First-principles data

bare NiAl(110), ordered monolayer of the thiol C11H24OS (R-SH → RS* + ½ H2, R = 11-hydroxyundecyl), 4.33 molecules per nm², 1 per cell by optB88-vdW on rev-vdW-DF2 geometries (remark: this kind of calculation missed its lab check; such changes were mostly too negative; noisy by about 0.05 eV) -> work function difference (coated minus uncoated) -1.07 eV
(101) surface of α-cristobalite SiO$_2$ with 4.9 Q³ silanols/nm², band of the C-C stretch of CH bonded to two C and Hf (mixed with the bend of CH bonded to two C and Hf; C-C stretch of CH3 bonded to C; the highest in wavenumber of 3 such; 2 modes per cell) at the reacting site after the step O-H* + Hf(MeCp)2Me(OMe) → O-Hf(MeCp)2(OMe)* + CH4, slab model with a cell area of 1.6 nm² by rev-vdW-DF2 (remark: such values missed their lab check in r2SCAN+rVV10; the product may have lower forms) -> mean harmonic wavenumber weighted by IR intensity 1489 cm^-1
hexagonal Hf (P6$_3$/mmc, no. 194), Ag dissolved by PBEsol on r2SCAN geometries (remark: the same calculation in r2SCAN missed its lab check; this route is in doubt) -> equilibrium interstitial diffusion activation energy Q, measured from its lowest-energy site 3.33 eV
GeSe$_2$ with an amorphous structure, reaction Se-Se + CH3OH → Se-OCH3 + H-Se of one molecule with one Se-Se bond, at one 2.38 Å bond picked for a low transition state, with the attacked Se bonded to 1 Ge and 1 Se, and the leaving Se to 1 Ge and 1 Se at an angle of 96° to the bond by rev-vdW-DF2 on r2SCAN+rVV10 geometries (remark: barely checked against measurements; a learned potential made the glass; probably about 0.2 eV too low, to judge by coupled cluster on molecules; a higher saddle may lie on the way; counted from a lower form of the glass) -> saddle-point energy (isolated molecule + pristine glass taken as zero) 1.20 eV
2×1-reconstructed Si(100) surface with each dimer atom capped by a single hydrogen atom, reaction Si-H* + Ti(C5Me5)(OMe)3 → Si-Ti(C5Me5)(OMe)2* + MeOH (ligand exchange on a hydrogen-ended surface), computational cell spanning 1.18 nm^2 by r2SCAN+rVV10 -> μ$_{after}$ − μ$_{before}$ for the surface in this step (per cell, outward component, without any gaseous product) 0.82 e Å
4H-SiC(0001) with one Si–OH bond at every outermost Si atom, band of the O-H stretch of hydrogen-bonded OH bonded to Hf and Si (one mode per cell) at the reacting site after the step O-H* + HfCl4 → O-HfCl3* + HCl, slab model with a cell area of 1.0 nm² by r2SCAN+rVV10 (remark: not checked against measurements; an idealized termination; the product may have lower forms) -> infrared intensity per cell for polarization perpendicular to the surface 17 km/mol
the reaction AlH(CH3)2* → AlH(CH3)* + CH3* on Al-terminated γ-TiAl(110) precovered with 3.7 CH3CH(CH3)O per nm², 1.37 nm² cell by optB88-vdW//rev-vdW-DF2 (remark: this method puts whole depositions too far uphill; an adsorbed state may be short-lived; the layer rearranges into a higher form than its reference, and a lower one may exist; the search may have missed a lower arrangement of the layer) -> ΔE of reaction with adsorbates at infinite separation -0.51 eV
tetragonal IrO$_2$ (P4$_2$/mnm, no. 136), substitutional Rh impurity at the Ir site by r2SCAN (remark: not checked against measurements) -> Rh impurity formation energy, referenced to bulk Rh and bulk Ir -0.22 eV
bilayer of GaSe-type GaInS2 (S-In-Ga-S from the bottom) on GaSe in AbbA CbbC stacking, anion positions in capital letters, lowest plane first, strained to remove the lattice mismatch by r2SCAN+rVV10 (remark: not checked against measurements) -> valence-band maximum (VBM) energy referenced to the upper vacuum level, at a fraction 0.17 of the path from Γ to K -5.616 eV, layer-projected weight of the valence band maximum (VBM) on layer 1 from the bottom 83 %, layer-projected weight of the valence band maximum (VBM) on layer 2 from the bottom 17 %, E$_C$(Γ) − E$_{vac}$,top -4.074 eV, layer-resolved CBM weight (layer 1, numbered bottom to top) 6 %, layer-resolved CBM weight (layer 2, numbered bottom to top) 94 %
a free-standing (101) film of 6 cation layers cut from polar orthorhombic (Pmn21) HfO2, indexed on a 3.4 × 5.1 × 3.8 Å cell, with 1 H2O taken up on each face per 26 Å² cell, faces named by its polarization as cut by r2SCAN+rVV10 (remark: not checked against measurements; the film left that phase as it relaxed, and what it became depends on the search; sensitive to the arrangement of H; the k-mesh can miss a band edge) -> ionization energy (IE) of the surface toward which the polarization points 6.71 eV, ionization energy (IE) at the face with negative polarization charge 7.04 eV, EA of the positively polarized surface 1.95 eV, electron affinity χ of the negatively poled surface 2.28 eV, calculated band gap (counting any surface states) 4.76 eV
cubic CoSi (P2$_1$3, no. 198), free-standing [100] NW (diameter 0.78 nm), 20 atoms per unit cell, composition Co$_{10}$Si$_{10}$, T = 300 K, transport along the wire axis by PBEsol on rescaled r2SCAN geometries (remark: not checked against measurements; functionals differ widely on its moments; very sensitive to the Fermi level) -> conductance in the ballistic limit 1.41 G₀, G$_{ballistic}$/A 0.227 ×10¹⁵ S/m², conductance per unit cross section relative to bulk in the ballistic limit 3.00, electrical conductivity normalized to the bulk value for the same constant relaxation time 1.98, proportion of the ballistic conductance G$_{bal}$ in the spin channel with the higher transmission 50 %
gas-phase ion-pair formation e⁻ + Mo(PMe3)2 → Mo(PMe3)⁻ (as loosely held pieces) + PMe3⁺ + e⁻ by ωB97M-V//ωB97X-D3(BJ) (remark: not checked against measurements) -> thermodynamic energy threshold E$_{thr}$ at 0 K 8.44 eV
zinc-blende GaSb (F$\bar{4}$3m, no. 216), substitutional O impurity at the Sb site, 1E20 defects/cm3 of charge -1, O relaxes away from the ideal site, phonon scattering by carriers not included by PBEsol (partly with r2SCAN force constants) + T-matrix and Boltzmann transport (remark: the same calculation in r2SCAN missed its lab check on dopants that give free carriers; from a small supercell, whose images affect the defect strongly; the host's gap nearly or wholly closes in this functional; sensitive to a small gap between the defect's levels) -> average inverse relaxation time for phonon-defect scattering at 0.5 THz (mass term only) 0.048 ns⁻¹, average inverse relaxation time for phonon-defect scattering at 1 THz (mass term only) 0.89 ns⁻¹, average inverse relaxation time for phonon-defect scattering at 1.5 THz (mass term only) 8.4 ns⁻¹, average inverse relaxation time for phonon-defect scattering at 2 THz (mass term only) 31 ns⁻¹, average inverse relaxation time for phonon-defect scattering at 3 THz (mass term only) 16 ns⁻¹
amorphous In-Ga-Zn oxide (In:Ga:Zn = 1:1:2), O atom (bonded to 4 Zn; 3.55 Å from the defect) at interstitial H (charge -1; as a hydroxyl; nearest metals Zn at 2.5 Å, Ga at 2.5 Å, Zn at 2.6 Å, Ga at 2.7 Å and Zn at 2.8 Å) by HSE06 on r2SCAN geometries (remark: such values missed their lab check; a learned potential made the glass; metals trap two of the electrons, and in HSE06 such forms are almost never as stable as charge +1; includes a lasting rearrangement of the glass) -> ¹⁷O C_Q 2.34 MHz
monoclinic ZrO$_2$($\bar{1}$11), initially bare, with O replaced by 2 Cl at 0.8 per nm², recoil ejection of Cl from the surface, PKA: Cl with 2 Cl–Zr bonds to the surface, depth from topmost atom: 0.16 Å, E$_{PKA}$ = 6.208 eV, direction: outward normal, cell: 1.33 nm², temperature: 0 K, one trajectory by r2SCAN molecular dynamics -> outward normal displacement of Cl at t = 9.18 fs 0.52 Å, outward normal displacement of Cl at t = 19.38 fs 1.06 Å, outward normal displacement of Cl at t = 28.8 fs 1.50 Å, outward normal displacement of Cl at t = 41.38 fs 2.04 Å, outward normal displacement of Cl at t = 55.44 fs 2.57 Å, outward normal displacement of Cl at t = 68.3 fs 3.01 Å
CH$_3$NCH on Pt(111) by rev-vdW-DF2 (remark: this method missed its lab check) -> formation energy relative to CH$_4$(g), NH$_3$(g) and H$_2$(g) 1.65 eV
Ga-Zn-O in the amorphous phase (Ga:Zn at. ratio 5:1), Ga atom (with a share of the trapped electrons; neighbours O at 1.83, 1.88 and 1.93 Å; nearest metal Ga at 2.45 Å; 1.48 Å from the defect) at an O vacancy with one H 2.1 Å away (charge -1; as H on metal; the missing O was bonded to 3 Ga; the metals nearest to the vacant site are Ga at 1.5 Å, Ga at 1.6 Å, Ga at 2.1 Å, Ga at 3.2 Å and Zn at 3.3 Å) by r2SCAN (remark: not checked against measurements; a learned potential made the glass; metals trap two of the electrons; without the cell's charged background, about 0.2 eV higher per unit of positive charge; with the core hole its sign may differ) -> Ga 1s binding energy shift without final-state effects, relative to the Ga average in the defect-free film -0.14 eV, Ga 1s BE shift (initial state only, same atom, defective minus pristine) -0.23 eV
ZrC (Fm-3m), dissolved Ta, rich limits set by the pure elements or spontaneous vacancies, ignoring other compounds by r2SCAN (remark: this method missed its lab check; this route is in doubt) -> Zr-rich equilibrium activation enthalpy of diffusion via V_Zr, with its most stable site as the zero of energy 12.65 eV, C-rich equilibrium activation enthalpy of diffusion via V_Zr, with its most stable site as the zero of energy 11.51 eV
interstitial C defect in the near-interface region of a SiO$_2$/4H-SiC(1$\bar{1}$00) stack, interface 2, site 6.2 Å inside 4H-SiC, bonding (1C, 2Si) at +2 and 4Si at -2 by r2SCAN (remark: one site in one model; its depth differs with its charge; the same calculation in HSE06 missed its lab check) -> 0/-1 trap level above the valence band edge of 4H-SiC 2.00 eV
zircon-type HfO$_4$Si, substitutional Sc impurity at the Hf site by r2SCAN with HSE06 band edges (remark: a further charge may be stable; this method missed its lab check) -> q$_{max}$ (stable charge states) 0.00 e, lowest stable charge state -1 e
amorphous In-Ga-Zn oxide (In:Ga:Zn = 1:3:2), O atom (neighbours Ga at 1.84 Å (which has 4 O), Ga at 1.88 Å (4 O), Ga at 1.98 Å (5 O), In at 2.53 Å (6 O); 2.4 Å from the defect) at an O vacancy (charge +2; the missing O was bonded to 1 In, 2 Ga and 1 Zn; nearest metals In at 2.1 Å, Zn at 2.3 Å, Ga at 2.4 Å, Ga at 2.4 Å and In at 2.8 Å) by r2SCAN (remark: not checked against measurements; a learned potential made the glass; without the cell's charged background, about 0.2 eV higher per unit of positive charge; with the core hole its sign may differ) -> O 1s binding energy shift without final-state effects, relative to the O average in the defect-free film 0.72 eV, O 1s BE shift (initial state only, same atom, defective minus pristine) 0.68 eV
HfO$_4$Zr (Pc, no. 7), substitutional Sc impurity at the Hf site complexed with a substitutional Ta impurity at the Hf site, polar orthorhombic phase, Hf and Zr in alternate (001) planes, charge +1, spin 1/2, about C1 symmetry, nucleus: Hf with 7 O at 2.04 to 2.25 Å, 2.25 Å from the atom with the most spin by HSE06 -> N↑ − N↓ in the atom's Voronoi cell -0.012 electrons, p-orbital spin population in the atom's PAW sphere -0.001 electrons, d-orbital spin population in the atom's PAW sphere -0.011 electrons
CF$_2$/InAs(110) adsorption system with a bare substrate, intact molecule, surface coverage 0.64 nm^-2 by rev-vdW-DF2//r2SCAN+rVV10 (remark: the same calculation in r2SCAN+rVV10 missed its lab check; a bond of the surface opens) -> E$_{ad}$ (negative values indicate attraction to the surface) -1.03 eV
tetragonal rutile O$_2$Sn, substitutional Os impurity at the Sn site, N↑ − N↓ equivalent to 0 μB at q = +2 and 1 μB at q = +1, higher-lying local minimum at q = +1 by DD-r2SCAN (remark: a lower electronic state was found; such values missed their lab check) -> E$_{rel}$ (q = +2, from the q = +1 geometry) 0.89 eV, HR factor, q = +2, starting at the q = +1 geometry 18, effective phonon energy at charge +2, +2/+1 configuration coordinate 41 meV, E$_{rel}$ (q = +1, from the q = +2 geometry) 0.91 eV, HR factor, q = +1, starting at the q = +2 geometry 19, effective phonon energy at charge +1, +2/+1 configuration coordinate 42 meV
reaction Ni(iPr-dad)2* → Ni(iPr-dad)* + iPr-dad* on Ni/Si-terminated NiSi(111) precovered with 3.9 Cl per nm², 1.54 nm² cell, iPr-dad: 1,4-diisopropyl-1,4-diazabutadiene by r2SCAN+rVV10//rev-vdW-DF2 (remark: the same calculation in rev-vdW-DF2 missed its lab check on clean surfaces' barriers; the search may have missed a lower arrangement of the layer) -> transition-state energy referenced to the vapor-phase reactant 0.07 eV
fluorite CaF$_2$, substitutional La impurity at the Ca site complexed with a missing F atom, most favourable atomic arrangement for each defect charge by r2SCAN (remark: not checked against measurements) -> relaxation volume ΔV$_{rel}$ of the +1 charge state, Fermi energy at the valence band edge 10.5 Å^3, relaxation volume in charge state +1 with the Fermi level at the conduction band minimum 21.2 Å^3
hexagonal Os (P6$_3$/mmc, no. 194), interstitial F (F$_{\mathrm{i}}$) diffusion, at the highest-energy transition state for diffusion along [001], F coordinated by 6 Os by r2SCAN (remark: rough, from a coarse k-mesh) -> defect relaxation volume 12.6 Å^3
the gas-phase ligand exchange TaH3Br2 + BH3 → TaH4Br + BH2Br by collision-limit rate theory on CCSD(T)//ωB97X-D3(BJ) (remark: not checked against measurements; no saddle was found, and the real rate may be far lower; the pair may be trapped as a complex) -> upper bound on log10(k$_∞$/cm³ molecule⁻¹ s⁻¹) at 100 °C -26.4, upper bound on log10(k$_∞$/cm³ molecule⁻¹ s⁻¹) at 200 °C -22.5, upper bound on log10(k$_∞$/cm³ molecule⁻¹ s⁻¹) at 300 °C -20.0, upper bound on log10(k$_∞$/cm³ molecule⁻¹ s⁻¹) at 400 °C -18.2
reactant complex of the gas-phase protolysis Ir(CH2CHCHCH2)Cp + HCOOH → Ir(CH2CHCHCH2)(HCOO) + CpH, singlet state by PW6B95-D3(BJ)//ωB97X-D3(BJ) (remark: not checked against measurements) -> enthalpy change from the free reactants at 298 K -37.3 kJ/mol
hydroxylated anatase-phase TiO$_2$ (001), terminal OH site density 4.7 per nm², reaction O-Ti(OiPr)3* → O-TiH(OiPr)2* + Me2C=O (β-hydride elimination; following O-H* + Ti(OiPr)4 → O-Ti(OiPr)3* + iPrOH; the grafted Ti is bonded to one O and one OH of the surface), 1.28 nm² simulation cell by transition-state theory on HSE06-D3(BJ)//r2SCAN+rVV10 (remark: not checked against measurements; the products lie above the transition state; the saddle may be that of another motion) -> log k (base 10, s⁻¹), 100 °C -15.9, log k (base 10, s⁻¹), 200 °C -9.8, log k (base 10, s⁻¹), 300 °C -5.8, log k (base 10, s⁻¹), 400 °C -2.9
hydroxylated MgO(111), with 13.1 bridging OH per nm², reaction O-H* + Ti(NMe2)4 → O-Ti(NMe2)3* + HNMe2 (first ligand exchange), computational cell spanning 0.91 nm^2 by HSE06-D3(BJ)//r2SCAN+rVV10 -> calculated energy gap of the unreacted thin slab including surface states 3.84 eV, energy of the slab's highest occupied state with respect to vacuum prior to reaction -4.51 eV, position of the initial slab's lowest empty electronic state relative to E$_{vac}$ -0.67 eV, calculated gap between the highest occupied and lowest unoccupied levels of the reacted thin slab (surface states included, any gaseous product removed) 3.87 eV, highest occupied level of the slab relative to the vacuum level after the reaction and removal of any gaseous product -5.07 eV, slab ε$_{LUMO}$ referenced to the vacuum level (after the step, any evolved gas removed) -1.19 eV
a 2-atom Mn cluster on monolayer WS2, lowest form found, unreacted with the surface by PBEsol (remark: the same calculation in r2SCAN+rVV10 missed its lab check; rests on an intact structure that is metastable against reacting with the surface; its magnetic state differs between methods) -> cluster binding energy per atom vs. separated adatoms on the surface (positive = bound) 0.48 eV, reaction energy for cluster(N) → cluster(N−1) + isolated adatom, all adsorbed 0.95 eV